Simulation summary

solute Si(CH<sub>3</sub>)(NH<sub>2</sub>)<sub>2</sub>-NHSiH<sub>3</sub> in liquid H2O, bond at the dash intact, prior to any attack by B3LYP-D4/C-PCM → Si-N distance (bond to the leaving group) 1.739 Å
fourth transition state in the aqueous cleavage of the Si-N bond of Si(OSiH3)(NH2)2-NHSiH3 (a cluster model of silicon oxynitride) by HF, 3 further explicit waters, etchant at 1 mol/L, associative path; at this point: H transfer by B3LYP-D4/C-PCM → Si-N distance (bond to the leaving group) 2.021 Å, magnitude of the imaginary frequency 1012 cm-1
the second intermediate in the aqueous cleavage of the Si-N bond of Si(NH2)3-NHBH2 (a cluster model of SiBN) by HF2⁻, 3 further explicit waters, etchant at 1 mol/L, associative path; at this point: adduct by B3LYP-D4/C-PCM → Si-N distance (bond to the leaving group) 1.834 Å, Si-F distance (new bond) 1.935 Å, angle between the new bond and the bond to the leaving group 179 degrees
transition state of the gas-phase ligand exchange Cu(Me-amd) + Si2H6 → CuH + CH3NC(CH3)N(CH3)SiH2SiH3, singlet path; Me-amd: N,N'-dimethylacetamidinate by ωB97X-D3(BJ) → Si-N distance (forming bond) 1.98 Å, Si-N Mayer bond order (forming bond) 0.68
first transition state in the aqueous cleavage of the Si-N bond of SiF3-N(SiH3)2 (a cluster model of silicon nitride) by HF2⁻ with NH4⁺, 3 further explicit waters, etchant at 1 mol/L, its parts already together, associative path; at this point: Si-F forms by B3LYP-D4/C-PCM → Si-N distance (bond to the leaving group) 1.685 Å, magnitude of the imaginary frequency 90 cm-1, Si-F distance (forming bond) 2.444 Å, angle between the forming bond and the bond to the leaving group 82 degrees
the second intermediate in the aqueous cleavage of the Si-N bond of Si(NH2)3-N(SiH3)2 (a cluster model of silicon nitride) by acetic acid, 3 further explicit waters, etchant at 1 mol/L, associative path; at this point: adduct by B3LYP-D4/C-PCM → Si-N distance (bond to the leaving group) 1.758 Å, Si-O distance (new bond) 1.648 Å, angle between the new bond and the bond to the leaving group 114 degrees
gas-phase ligand exchange Ru(Me-amd)2(CO)2 + Si2H6 → RuH(Me-amd)(CO)2 + CH3NC(CH3)N(CH3)SiH2SiH3, Me-amd: N,N'-dimethylacetamidinate by ωB97X-D3(BJ) → Si-N distance (new bond in the second product) 1.77 Å, Si-N Mayer bond order (new bond in the second product) 1.12, Hirshfeld charge on the Si at the reaction site in the second product 0.25 e
the second intermediate in the aqueous cleavage of the Si-N bond of Si(CH3)(NH2)2-NHSiH3 (a cluster model of SiCN) by water (helped by H3PO4), 3 further explicit waters, etchant at 1 mol/L, associative path; at this point: adduct by B3LYP-D4/C-PCM → Si-N distance (bond to the leaving group) 1.758 Å, Si-O distance (new bond) 1.671 Å, angle between the new bond and the bond to the leaving group 118 degrees
the transition state in the aqueous cleavage of the Si-N bond of Si(OH)3-NHSiH3 (a cluster model of silicon nitride) by water (helped by F⁻), 3 further explicit waters, etchant at 1 mol/L, direct path with no adduct; at this point: Si-O forms, Si-N breaks and H transfer by B3LYP-D4/C-PCM → Si-N distance (bond to the leaving group) 2.383 Å, magnitude of the imaginary frequency 196 cm-1, Si-O distance (forming bond) 1.772 Å, angle between the forming bond and the bond to the leaving group 172 degrees
second TS of Si-N bond scission by the OH⁻ ion in aqueous solution (Si(OH)₃-NHSi(OH)₃ cluster model of silicon nitride), 3 further explicit waters, etchant at 1 mol/L, associative path; at this point: H transfer by B3LYP-D4/C-PCM → Si-N distance (bond to the leaving group) 1.933 Å, magnitude of the imaginary frequency 1071 cm-1
fifth transition state in the aqueous cleavage of the Si-N bond of Si(NH2)2(OH)-NHSiH3 (a cluster model of silicon nitride) by two HF, 3 further explicit waters, etchant at 1 mol/L, its parts already together, associative path; at this point: H transfer by B3LYP-D4/C-PCM → Si-N distance (bond to the leaving group) 1.998 Å, magnitude of the imaginary frequency 1001 cm-1
the transition state of the gas-phase reaction NH3 + SiCl(OSiH3)3 → HCl + Si(NH2)(OSiH3)3, singlet path; second reactant: a molecular model of a chloride; surface modeled: silica by ωB97X-D3(BJ) → Si-N distance (forming bond) 1.88 Å, Si-N Mayer bond order (forming bond) 0.83
fifth intermediate in the aqueous cleavage of the Si-N bond of Si(NH2)3-NHSiF3 (a cluster model of silicon nitride) by water (helped by H3PO4), 3 further explicit waters, etchant at 1 mol/L, associative path; at this point: adduct by B3LYP-D4/C-PCM → Si-N distance (bond to the leaving group) 2.058 Å, Si-O distance (new bond) 1.673 Å, angle between the new bond and the bond to the leaving group 82 degrees
fourth transition state in the aqueous cleavage of the Si-N bond of Si(NH2)2F-NHSiH3 (a cluster model of silicon nitride) by water (helped by NH3), 3 further explicit waters, etchant at 1 mol/L, associative path; at this point: H transfer by B3LYP-D4/C-PCM → Si-N distance (bond to the leaving group) 1.844 Å, magnitude of the imaginary frequency 885 cm-1
fifth transition state in the aqueous cleavage of the Si-N bond of Si(NH2)F2-N(SiH3)2 (a cluster model of silicon nitride) by HF with H3O⁺, 3 further explicit waters, etchant at 1 mol/L, its parts already together, associative path; at this point: Si-N breaks by B3LYP-D4/C-PCM → Si-N distance (bond to the leaving group) 2.736 Å, magnitude of the imaginary frequency 81 cm-1
first saddle point along the Si–N bond-breaking path for Si(NH<sub>2</sub>)<sub>3</sub>-NHSi(CH<sub>3</sub>)<sub>3</sub> (SiCN cluster model) + H2O in the aqueous phase, 3 further explicit waters, in pure water, associative path; at this point: Si-O forms by B3LYP-D4/C-PCM → Si-N distance (bond to the leaving group) 1.727 Å, magnitude of the imaginary frequency 121 cm-1, Si-O distance (forming bond) 2.521 Å, angle between the forming bond and the bond to the leaving group 175 degrees